Calculated properties

## Q³ α-cristobalite SiO2(101) surface (4.9 SiOH nm⁻²), band of the O-H stretch of weakly hydrogen-bonded OH bonded to Si (the higher in wavenumber of 2 such; 3 modes per cell) at the reacting site before the step O-H* + HfI4 → O-HfI3* + HI, computational cell 1.6 nm² in area
r2SCAN+rVV10 results
remark: such values missed their lab check in r2SCAN+rVV10
intensity-weighted harmonic frequency ΣI_iω_i/ΣI_i: 3772 cm⁻¹
harmonic wavenumber with deuterium substituted for hydrogen: 2747 cm⁻¹